A Zn–Sn defect pair (Zn_Si–Sn_Si) in diamond cubic elemental silicon (charge -1, spin 1/2, about C3v symmetry, nucleus: Si with 4 Si at 2.35 to 2.36 Å, 5.99 Å from the atom with the most spin, mean of 3 alike) was studied in HSE06 hybrid DFT, where its net unpaired spin inside the atomic Voronoi polyhedron equals 0.013 electrons, its s contribution to the site's PAW-sphere spin magnetisation equals 0.001 electrons, its spin-up minus spin-down p occupation in the atom's PAW sphere equals 0.005 electrons and its integrated d spin density inside the atomic PAW sphere equals 0.001 electrons.